Computed values

According to hybrid DFT (HSE06), a nickel substitutional on yttrium (NiY) in cubic yttrium oxide (space group Ia-3, No. 206) (charge 0, spin 1/2, on the Y site with 6 O at a mean 2.28 Å, about Ci symmetry, nucleus: O with 1 Ni at 2.00 Å and 3 Y at 2.32 to 2.37 Å, 2.0 Å from the atom with the most spin, mean of 2 alike) has a principal ¹⁷O hyperfine value (smallest in size) of -11.2 MHz, a principal ¹⁷O hyperfine value (middle in size) of -11.6 MHz, a principal ¹⁷O hyperfine value (largest in size) of 14.7 MHz and a core-polarization part of the isotropic ¹⁷O hyperfine coupling of -8.89 MHz.